Computed values

rhombohedral ordered ZrW₀.₅Mo₁.₅ in R3̄m, #166 by r2SCAN+SOC -> mean density of states in a window of roughly ±0.4 eV centred on EF 0.550 states/eV per atom
Ti4BN2 in Cmcm, neutral N vacancy, 42-atom cell by r²SCAN -> mean density of states in a window of roughly ±0.4 eV centred on EF 0.470 states/eV per atom
triclinic Ag₇HgAl₄ in P1, #1, closely spaced dopants by r²SCAN -> mean density of states in a window of roughly ±0.4 eV centred on EF 0.247 states/eV per atom
monoclinic Cs₃KNiO₄ in Cm, #8 by optPBE-vdW -> mean density of states in a window of roughly ±0.4 eV centred on EF 0.659 states/eV per atom, spin polarization near EF -76.60 %, maximum spin magnetic moment on a single atom 0.840 Bohr magnetons